Simulation summary

compound & space group & system & functional & remark & result \\
\hline
undoped tetragonal ZrO2 (P42/nmc) with charge-uncompensated vacancies on 1.56% of O sites & - & sharing the in-plane lattice of the polar phase's (001) film at -2% biaxial strain, in the orientation where its own energy is lowest, Zr32O63 computational cell & HSE06 on r2SCAN+rVV10 geometries & not checked against measurements & calculated band gap (counting any defect levels) 2.24 eV \\
SiH2F(ads) → SiHF(ads) + H(ads) on the Mo(321) surface & - & - & harmonic transition-state theory on r2SCAN+rVV10//rev-vdW-DF2 & the same calculation in rev-vdW-DF2 missed its lab check on barriers & log10(k1/s⁻¹), forward step, T = 200 °C 13.0; log10(k1/s⁻¹), forward step, T = 300 °C 13.0; log10(k1/s⁻¹), forward step, T = 400 °C 13.1; log10 kb (s⁻¹ per site, unit coverages) at 300 °C 9.0 \\
hydroxylated (0001) surface of α-quartz SiO2 with 9.7 geminal Si-OH groups per nm² & - & etch step (*O)SiCl3 + HF(g) → *OH + SiCl3F(g) (HF breaking the last Si-O back bond; once the site has reacted with 1 HCl), cell area 1.44 nm² & RPBE//r2SCAN+rVV10 & not checked against measurements & initial-state adsorption energy Ead (negative for binding) -0.19 eV; E_rxn (non-interacting products minus non-interacting reactants) -1.75 eV; E(adsorbed products) − E(separated reactants) -1.43 eV; E_des of the gaseous product -0.32 eV \\
slab model of the tetragonal ZrO2 (112) surface (P42/nmc, free-standing, 8 cation layers) & - & hkl in the 3.6 × 3.6 × 5.2 Å cell setting, 3 NH3/37 Å² adsorbed on each face & r2SCAN+rVV10 & not checked against measurements; it may have no barrier to the lower form; only metastable & average bond length d_avg between surface NH2 and its 1 coordinating cation 2.15 Å; mean Bader charge qB of surface NH2 ligands bound to 1 metal centre -0.65 e; mean net charge (Bader) on surface NH3 with no bonded cation neighbours -0.02 e; average bond length d_avg between surface NH3 and its 1 coordinating cation 2.35 Å; mean Bader charge qB of surface NH3 ligands bound to 1 metal centre 0.04 e; mean bond length of surface oxygen with 3 cation neighbours 2.13 Å \\
reaction CH3C* → CH3* + C* on Si-terminated ZrSi2(021) (axes c < a < b) & - & - & r2SCAN+rVV10//rev-vdW-DF2 & the same calculation in rev-vdW-DF2 missed its lab check & forward barrier Ea,fwd, referenced to the adsorbed reactant 1.61 eV \\
amorphous Ga2O3 & - & Ga atom (neighbours O at 1.81, 1.86, 1.89 and 1.90 Å; nearest metal Ga at 2.74 Å; 3.11 Å from the defect) at an O vacancy (charge +1; the missing O was bonded to 3 Ga; nearest metals Ga at 1.7 Å, Ga at 1.8 Å, Ga at 2.1 Å, Ga at 3.1 Å and Ga at 3.1 Å) & HSE06 on r2SCAN geometries & a learned potential made the glass; this form is never the stable one in HSE06 & site-projected s spin magnetisation (PAW sphere) 0.006 electrons; atomic p spin population (PAW sphere) 0.005 electrons; d contribution to the atomic spin moment inside the PAW sphere 0.001 electrons \\
wurtzite GaN & P63mc & Cu on Ga's site, with the pure elements as reservoirs & hybrid DFT (HSE06) & not checked against measurements & formation energy with the Fermi level at midgap 4.06 eV; most stable charge state with the Fermi level at midgap -1 e; formation energy in the +1 charge state with the Fermi level at the valence band maximum 4.29 eV; formation energy in the 0 charge state with the Fermi level at the valence band maximum 4.63 eV; formation energy in the -1 charge state with the Fermi level at the valence band maximum 5.67 eV; formation energy in the -2 charge state with the Fermi level at the valence band maximum 8.51 eV \\
zinc-blende GaAs & - & O interstitial defect (O_i), charge state 0, 1×10²⁰ defects per cm³ & r2SCAN + T-matrix and Boltzmann transport & this method missed its lab check; rough, as an atom is too loosely held to be harmonic; its structure depends on the supercell's size & lattice thermal conductivity κL at 200 K 42.6 W/(m·K); lattice thermal conductivity κL at 400 K 23.1 W/(m·K); lattice thermal conductivity κL at 600 K 15.6 W/(m·K) \\
GaF3(01-12) (5-fold-coordinated site) & - & ligand transfer F* + SiHCl(CH3)2 → Cl* + SiHF(CH3)2, which hands Cl to a top Ga atom (originally bonded to 5 F), 2.01 nm² supercell & transition-state theory on RPBE//r2SCAN+rVV10 & r2SCAN+rVV10 missed its lab check on barriers & lg(r/s⁻¹) per free surface site at 250 °C, starting from the gas at a pressure of 1 Torr -5.6; lg(r/s⁻¹) per free surface site at 350 °C, starting from the gas at a pressure of 1 Torr -4.7 \\
indium cluster (n = 3) on a bare monoclinic-phase HfO2(-111) substrate & - & unreacted on the surface & rev-vdW-DF2 & the same calculation in r2SCAN+rVV10 missed its lab check; the heaped form may be barely stable, or a saddle & energy of the heaped or upright form less the flat-lying form 0.52 eV \\
a-In-Ga-O (cation ratio In:Ga = 3:1) & - & O atom (bonded to 3 In at 2.03 to 2.13 Å), sample 3, generated by quenching, no defect introduced & DFT (r2SCAN) & such values missed their lab check; a learned potential made the glass & C_Q (e²qQ/h) of ¹⁷O 4.58 MHz; asymmetry parameter of the nuclear quadrupole interaction 0.35 \\
zirconium at the coincidence-lattice interface between the (111) face of Cu and the (0001) face of Ru & - & one impurity atom per 0.72 nm², near-coincidence match of 13:12 surface cells, in-plane rotation 16.1°, misfit accommodated by straining the ruthenium -2.7% and -2.7% & RPBE & the same calculation in r2SCAN missed its lab check; an idealized interface, with no sites tried inside the Ru; the conductor would break within itself first & Rice-Wang ΔW_sep per solute, solute retained on the cleaved Cu surface (< 0 embrittling) 1.08 eV \\